First-principles data

At the r2SCAN on r2SCAN+rVV10 geometries level, a surface Si atom (bonded to 3 O, and to F of the adsorbate; 1.5 Å below the adsorbate-free surface's top heavy atom) beside reacted SiF4 (split into F3Si (on O) and F (on Si)) on dried amorphous SiO2, with strained, exposed Si and 1.4 free OH per nm² (coverage 0.69 per nm²) (remark: one small patch, and a learned potential made the glass; the surface is metastable, as it has a lower form; other products may be lower) shows an initial-state Bader charge of Si (no core hole) of 3.24 e and a Q_Bader of Si (final state, incl. core-hole charge) of 3.54 e.
According to r2SCAN on r2SCAN+rVV10 geometries, a surface Si atom (bonded to 3 Si, and to F of the adsorbate; 0.6 Å below the adsorbate-free surface's top heavy atom) beside intact adsorbed CH3F on bare Si(100), with buckled dimers (p(2×2)) (coverage 0.85 per nm²) has an initial-state Bader charge of Si (no core hole) of 0.00 e and a Q_Bader of Si (final state, incl. core-hole charge) of -0.75 e.